According to SCAN+rVV10, LiBeZrAu (F-43m) has a hole mass (harmonic mean over directions) of 1.117 m_e.
At the r2SCAN+rVV10+SOC level, MgPbF$_6$ (Fm$\bar{3}$m, #225) (remark: doubtful) shows a hole mass (harmonic mean over directions) of 2.988 m_e.
According to DFT (PBEsol), CsAuSe$_2$O$_8$ (P$\bar{1}$, #2) (remark: doubtful) has a hole mass (harmonic mean over directions) of 2.919 m_e.
At the r2SCAN meta-GGA level, YRhF6 (R-3) (remark: doubtful) shows a hole mass (harmonic mean over directions) of 4.802 m_e.
At the TM level, Ca2AlNbO6 (Fm-3m) shows a hole mass (harmonic mean over directions) of 1.146 m_e.
At the DFT (PBEsol) level, MgGaBi (F$\bar{4}$3m, #216) (remark: doubtful: the gap is so narrow that the bands may be inverted) shows a hole mass (harmonic mean over directions) of 0.077 m_e.
At the r2SCAN meta-GGA level, Tl$_2$Na$_2$TiTe$_4$ (C222, #21) shows a hole mass (harmonic mean over directions) of 1.170 m_e.
According to DFT (PBEsol), Mg₂LiAlSe₄ (Cm, #8) (remark: doubtful) has a hole mass (harmonic mean over directions) of 0.787 m_e.
At the DFT (PBEsol) level, YTlSTe (R3m, #160) shows a hole mass (harmonic mean over directions) of 0.278 m_e, a shear modulus (Hill average) of 17.85 GPa, a Young's modulus (Hill average) of 45.95 GPa, an elastic constant C11 of 66.20 GPa and an elastic constant C12 of 23.77 GPa.
At the r2SCAN+D3(BJ)-ATM level, HfPt$_2$S$_6$ (R$\bar{3}$, #148) shows a hole mass (harmonic mean over directions) of 1.111 m_e.
At the r2SCAN+D3(BJ) level, ZnCdN4F4 (C2/m) (remark: doubtful) shows a hole mass (harmonic mean over directions) of 3.624 m_e.
At the MS0 level, aluminium monoxycarbide (Al$_2$CO) (R$\bar{3}$m, #166) shows a hole mass (harmonic mean over directions) of 0.627 m_e.